Calculated properties

| crystal | space group | theory | density of electronic states at ε$_{F}$ [per eV per atom] |
|---|---|---|---|
| hexagonal Sc$_{2}$HfNi$_{9}$ | P6$_{3}$/mmc | DFT (r2SCAN) | 0.83 |
| hexagonal La$_{2}$Ru$_{12}$Si$_{7}$ | P$\bar{6}$ | DFT (r2SCAN) | 0.86 |
| Ba3Pd2Zn4 | C2/m | DFT (r2SCAN) | 0.68 |
| tetragonal Sr$_{2}$AgGa$_{4}$Al$_{3}$ | P$\bar{4}$m2 | DFT (r2SCAN) | 0.29 |
| BaZnAl | Cmcm | r2SCAN+rVV10 | 0.50 |
| tetragonal BiMn(AsO$_{4}$)$_{2}$ | I$\bar{4}$m2 | r2SCAN+U | 0.32 |
| monoclinic Ca$_{4}$AuBi | P2$_{1}$/m | DFT (r2SCAN) | 0.34 |
| orthorhombic Sr$_{3}$Au$_{9}$Ge$_{2}$ | Pnnm | DFT (r2SCAN) | 0.38 |
| monoclinic Zr$_{4}$CoPdAs$_{2}$ | Pm | DFT (r2SCAN) | 0.54 |
| Ti4Rh3Pt2 | C2/m | DFT (r2SCAN) | 0.59 |
| tetragonal BaIn$_{2}$Ga$_{2}$ | I4/mmm | DFT (r2SCAN) | 0.34 |
| hexagonal PuMnGe | P6$_{3}$/mmc | DFT (r2SCAN) | 1.37 |
| orthorhombic YAgGa$_{2}$ | Pnma | DFT (r2SCAN) | 0.092 |
| orthorhombic LaCrSi$_{2}$ | Cmcm | DFT (r2SCAN) | 0.37 |
| tetragonal TiV$_{5}$Pt$_{2}$ | P$\bar{4}$m2 | DFT (r2SCAN) | 0.87 |
| monoclinic CoNi$_{5}$ | C2/m | DFT (r2SCAN) | 0.98 |
| tetragonal Cs$_{2}$Y$_{2}$Bi$_{2}$S | I4/mmm | r2SCAN+rVV10 | 0.28 |
| rhombohedral Mg$_{16}$VAl$_{12}$ | R3m | DFT (r2SCAN) | 0.33 |
| rhombohedral La$_{3}$Pt$_{7}$Au$_{2}$ | R$\bar{3}$m | DFT (r2SCAN) | 0.56 |
| tetragonal BaIrN | P4$_{2}$/mmc | DFT (r2SCAN) | 0.33 |
| hexagonal MnRu$_{5}$ | P$\bar{6}$2m | DFT (r2SCAN) | 0.69 |
| Au5In4Ge | P1 | DFT (r2SCAN) | 0.33 |
| tetragonal Ca$_{2}$Mg$_{5}$P$_{3}$N$_{2}$ | I4/mmm | DFT (r2SCAN) | 0.34 |
| monoclinic La$_{2}$Fe$_{2}$C$_{2}$N | C2/m | DFT (r2SCAN) | 0.26 |
| tetragonal CuSnOS | P4/nmm | r2SCAN+rVV10 | 0.35 |
| monoclinic Ni$_{2}$Rh | C2/c | DFT (r2SCAN) | 0.86 |
| CeIn2 | Imma | DFT (r2SCAN) | 0.48 |
| monoclinic BaSrCu | Pm | r2SCAN+rVV10 | 0.59 |
| tetragonal Y$_{5}$Ir$_{2}$In | I4/mcm | DFT (r2SCAN) | 0.89 |
| rhombohedral Mg$_{4}$Au$_{2}$In | R$\bar{3}$m | DFT (r2SCAN) | 0.34 |
| cubic PdV$_{4}$Se$_{8}$ | F$\bar{4}$3m | DFT (r2SCAN) | 0.60 |
| tetragonal La$_{2}$RhAgBi$_{4}$ | P$\bar{4}$m2 | r2SCAN+rVV10 | 0.61 |